Simulation summary

GGA-PBEsol predicts that BaCd3O4 [Pm-3m] (remark: doubtful: it includes the strain energy of another functional's geometry) has a mixing enthalpy with respect to Fm-3m BaO and Fm-3m CdO of 191.6 meV per atom.